* Zr2WReS8 [Pmm2], +1.5% shear strain between [100] and [001]: r2SCAN+rVV10 DOS within ~0.4 eV of EF 0.357 states/eV per atom, strain energy 0.617 meV atom⁻¹, shear stress σs 0.678 GPa